In4As2NSb (space group Pm) was studied in PET-OMat-S (machine-learned potential), where its formation energy per atom equals 0.00 eV/atom.
V2SnSiH2 (space group Pmm2, No. 25) was studied in PW91, where its calculated band gap equals 0.00 eV.
Cd2AsCl (space group P3m1, No. 156) (at 3 GPa) was studied in PBE, where its volume per atom equals 26.2 Å³/atom.
Within PBE, CaSrTi2O6 (space group P4/mmm, No. 123) is found to have a calculated band gap of 1.86 eV.